compound & symmetry & system & method & remark & ¹⁷O A-tensor eigenvalue of smallest magnitude [MHz] & principal component of A(¹⁷O) with the second-largest magnitude [MHz] & ¹⁷O HFC principal value A$_{ii}$ (greatest in magnitude) [MHz] & core-polarisation term of the isotropic ¹⁷O HFCC [MHz] \\
\hline
m-HfO$_2$ & - & Ta at the Hf position (TaHf), charge 0, spin 1/2, about C1 symmetry, nucleus: O with 1 Ta at 2.01 Å and 2 Hf at 2.07 to 2.13 Å, 2.01 Å from the atom with the most spin & hybrid DFT (HSE06) & - & -1.66 & 6.43 & 8.78 & 0.29 \\
InGaZnO$_4$ & P2/m & Cr at the Ga position (CrGa), Ga and Zn ordered in rows, charge +2, spin 1/2, about Cs symmetry, nucleus: O with 1 Cr at 1.76 Å, 1 Ga at 2.02 Å and 1 Zn at 2.12 Å, 1.76 Å from the atom with the most spin, mean of 2 alike & hybrid DFT (HSE06) & - & 6.57 & 10.7 & -25.3 & 2.88 \\
wurtzite ZnO & P63mc & N on O's site, charge +1, spin 1, about C1 symmetry, nucleus: O with 4 Zn at 1.96 to 1.99 Å, 3.15 Å from the atom with the most spin & hybrid DFT (HSE06) & this charge is never the stable one & 0.55 & 0.72 & -10.1 & 2.89 \\
alpha-quartz SiO$_2$ & P3$_2$21 & N-H pair ($\mathrm{N_{O}}$–$\mathrm{H_{i}}$), charge -1, spin 1/2, about C1 symmetry, nucleus: O with 2 Si at 1.60 to 1.68 Å, 2.73 Å from the atom with the most spin & hybrid DFT (HSE06) & this charge is never the stable one & -111 & -112 & -149 & 7.93 \\
θ-Al$_2$O$_3$ & - & aluminum–oxygen divacancy (VAl–VO), charge +1, spin 1, on the Al site with 4 O at a mean 1.77 Å and the O site with 3 Al at a mean 1.83 Å, about C1 symmetry, nucleus: O with 3 Al at 1.79 to 1.93 Å, 3.07 Å from the atom with the most spin & hybrid DFT (HSE06) & - & 14.9 & 15.6 & -106 & 34.2 \\
ordered Hf$_{0.5}$Zr$_{0.5}$O$_2$ & Pc & oxygen divacancy (VO–VO), polar orthorhombic phase, Hf and Zr in alternate (001) planes, charge +1, spin 1/2, on the O site with 1 Hf and 2 Zr at a mean 2.11 Å and the O site with 2 Hf and 2 Zr at a mean 2.19 Å, about C1 symmetry, nucleus: O with 2 Zr at 2.06 to 2.13 Å and 1 Hf at 2.15 Å, 2.13 Å from the atom with the most spin & hybrid DFT (HSE06) & - & -4.62 & -4.77 & -13.3 & 1.99 \\
rutile TiO2 & P42/mnm & Cu on Ti's site, charge -2, spin 1/2, about C2h symmetry, nucleus: O with 2 Ti at 1.82 to 1.91 Å and 1 Cu at 2.10 Å, 2.1 Å from the atom with the most spin, mean of 2 alike & hybrid DFT (HSE06) & - & -10.6 & -11.0 & -29.8 & 4.89 \\